Computed values

SiHCl₃* → SiCl₃* + H* on Si-terminated C54-TiSi₂(111) with preadsorbed C₆H₆ at 1.7 nm⁻² (A = 1.82 nm²) was studied in harmonic transition-state theory on RPBE//rev-vdW-DF2 (remark: any barrier to entering the layer is left out; no saddle, as the path falls straight to the products; may be too fast, as any rise to the separated fragments isn't counted), where its log10 of the reaction probability per collision from the gas (300 °C, if the layer doesn't block it) equals -7.5.
Within PBEsol ΔSCF on r2SCAN+rVV10 geometries, a C atom (in C5H4; bonded to H and 2 C, and to Ir of the surface; C-C 1.42 to 1.48 Å, C-surface Ir 2.32 Å; one of 2 alike) of the adsorbed product of the step C5H5* → C5H4* + H* (earlier: Cp is adsorbed alone) on bare Ir(111) (coverage 0.98 per nm²) (remark: not checked against measurements; the product may have lower forms) is found to have a core-level C 1s binding-energy shift (relative to C bonded to H and 2 C in gaseous CpH, C-C 1.35 to 1.46 Å, after adding the adsorbate-free surface's work function) of -0.45 eV.
A Siᵢ center in c-indium(III) oxide ([defect] = 1×10²⁰ cm⁻³, q = +4, ignoring scattering from mobile carriers) was studied in HSE06 (partly with r2SCAN force constants) + T-matrix and Boltzmann transport (remark: the same calculation in r2SCAN missed its lab check on dopants that give free carriers; the defect's scattering is probably a little low), where its lattice thermal conductivity at 300 K (free paths limited by boundaries to 20 nm) equals 2.86 W/(m K), its lattice thermal conductivity at 300 K (free paths limited by boundaries to 100 nm) equals 4.04 W/(m K) and its lattice thermal conductivity at 300 K (free paths limited by boundaries to 1000 nm) equals 6.22 W/(m K).
A Zn atom (bonded to 5 O; to 4 O without the defect; 3.38 Å from the defect) at interstitial H (charge -1; as H on metal; nearest metals Zn at 1.7 Å, In at 1.9 Å, Zn at 2.2 Å, In at 2.5 Å and Zn at 2.9 Å) in a-InZnO (In:Zn = 1:3) was studied in DFT (r2SCAN) (remark: such values missed their lab check; a learned potential made the glass; usually not the lowest form at this charge), where its quadrupole coupling C_Q of ⁶⁷Zn equals 24.0 MHz and its field-gradient asymmetry η equals 0.69.